Simulation summary

Crystal  Case  Functional  Remark  Adsorption energy of the intact molecule, negative when bound [eV]
amorphous Si₃N₄ with surface densities of 4.3 NH₂ and 4.3 NH per nm²  H2 adsorbed on a full inhibitor layer of benzotriazole (bound by benzotriazole + NH2* → C6H4N3* + NH3; 3.4 per nm²), 1.16 nm² periodic slab model  r2SCAN+rVV10  this method missed its lab check on layers' densities and losses; one patch of a glass that a learned potential made; the slab has a lower form  -0.13
OH-terminated amorphous SiO₂ (4.1 OH nm⁻²)  MoO2Cl2 adsorbed on a full inhibitor layer of (dimethylamino)trimethylsilane (bound by SiMe3(NMe2) + H* → SiC3H9* + C2H7N; 2.8 per nm²), 1.45 nm² periodic slab model  rev-vdW-DF2//r2SCAN+rVV10  not checked against measurements; one patch of a glass that a learned potential made; the slab has a lower form  -0.37
bare Ru(0001)  tetrakis(ethylmethylamido)hafnium adsorbed on a full inhibitor layer of trimethoxy(propyl)silane (bound by Si(nPr)(OMe)3 → SiC6H15O3* + ½ H2; 1.9 per nm²), 1.57 nm² cell  r2SCAN+rVV10  not checked against measurements  -0.91
clean W(110)  isopropoxodimethylaluminium adsorbed on a full inhibitor layer of (dimethylamino)trimethylsilane (bound by SiMe3(NMe2) → SiC5H14N* + ½ H2; 2.0 per nm²), less one molecule per cell,, 1.48 nm² periodic slab model  rev-vdW-DF2//r2SCAN+rVV10  not checked against measurements  -2.54